[RPBE ΔSCF on r²SCAN+rVV10 geometries] bare Cu(100) surface, surface Cu atom (bonded to 8 Cu, and to C of the adsorbate; 0.1 Å above the adsorbate-free surface's top heavy atom; one of 4 alike) beside intact adsorbed Mo(CO)6, 0.99 nm⁻² coverage (remark: its lab check passed, but had no case like this; at best metastable, as a reacted form is lower): Cu 2p3/2 binding energy (referenced to the Fermi level, calibrated to one measured line) = 933.09 eV, ΔBE(Cu 2p3/2) vs. the substrate peak = 0.28 eV